Simulation summary

(100)-oriented tetragonal Ni2MgNd2 surface [P4/mbm, no. 127], without spin polarization by r²SCAN => work function 3.28 eV
(001)-oriented orthorhombic Sn2Au3Ca surface [Pnma, no. 62] by r²SCAN => work function 4.13 eV
SrAg2Au [I4/mmm], (105) surface by r²SCAN => work function 3.04 eV
Ta2NbRh3 [Pmma], (001) surface by r²SCAN => work function 4.33 eV
(01-11)-oriented trigonal GaGeSb surface [P-3m1, no. 164] by r2SCAN+rVV10 => work function 4.96 eV
Ti4TaMo [C2/m], (21-1) surface by r²SCAN => work function 3.40 eV
(210)-oriented tetragonal Ni4HfAs2 surface [P4_2/mnm, no. 136], without spin polarization by r²SCAN => work function 4.35 eV
(001)-oriented tetragonal CdZr surface [P4/nmm, no. 129] by r²SCAN => work function 3.50 eV